1. WV3O8 in P2/m, +1.2% shear strain between [010] and [001]: DFT (PBEsol) magnetic moment per atom 0.3 μB per atom
2. Zr3CP in Cmcm: PET-OMAD-S (machine-learned potential) mean atomic volume 16 Å^3/atom
3. Na2O in P63/mmc: r²SCAN+rVV10 (remark: doubtful: it includes the strain energy of another functional's geometry) relative total energy (R-3m phase taken as zero) 98.58 meV/atom
4. trigonal Ti₃Pt₂NiGe₃ in P3m1: r²SCAN-L hole effective mass m_h* harmonically averaged over directions 0.812 m_e
5. RbK2Cu3As2 in R-3m: hybrid DFT (HSE06) unit cell dimension a 5.888 Å, c-axis length 20.75 Å, density 4.031 g/cc, mean distance to the closest neighbouring atom 2.792 Å
6. trigonal Ti₆Y₂N in P-3m1: DFT (PBEsol) min. optical phonon freq. at Γ (imag. as negative) 106.6 cm-1
7. Ti3MoAl2 in P4/mmm: PET-OMat-S (machine-learned potential) mean atomic volume 16 Å^3/atom
8. In3AlP3As in P3m1, -0.75% biaxial strain in the (0001) plane: hybrid DFT (HSE06) m_e* 0.11 m_e
9. tetragonal Ti₂RuNi₂Si₅ in I4mm, I4mm order with 56% unlike pairs: SevenNet-l3i5 (machine-learned potential) (remark: doubtful: it relaxed to a cell whose proportions differ from the given one's by over 8%) relative energy E_rel (reference: P4/mmm ordering) 39.88 meV/atom
10. rhombohedral SrPb₂Sb₂ in R-3m: MACE-MPA-0 (machine-learned potential) (remark: without LO-TO splitting) highest Γ-point phonon frequency 128 cm-1
11. orthorhombic Cd₂MgSbBi in Cmc2₁: MACE-MPA-0 (machine-learned potential) min. optical phonon freq. at Γ (imag. as negative) 14.23 cm-1
12. tetragonal Ta₄MoIr₃ in I4/mmm, on the lattice of Zr4MoIr3: r²SCAN+SOC (remark: doubtful: a control may not isolate what it is meant to, or may not be quite as described) DOS within ~0.2 eV of E_F 1.040 states/eV per atom